- short-circuited capacitor of (001)-oriented monoclinic Hf0.5Zr0.5O2 (space group P21/c) with (110)-oriented platinum electrodes, 8 cation planes thick, ordered alloy, clamped to the polar phase's lattice, twofold axis a along the polar phase's long axis, fcc Pt strained to fit the film, abrupt single-domain model, at the wider of its two interfaces: r2SCAN+rVV10 (remark: not checked against measurements; the electrode is strained by up to 5.7%; an electrode reconstructed) areal number density of film O to electrode Pt contacts 8.8 per nm², shortest O(film)–Pt(electrode) distance 1.99 Å, mean interfacial bond length between film O and electrode Pt 2.15 Å, areal number density of film Zr to electrode Pt contacts 6.3 per nm², shortest Zr(film)–Pt(electrode) distance 2.78 Å, mean interfacial bond length between film Zr and electrode Pt 3.03 Å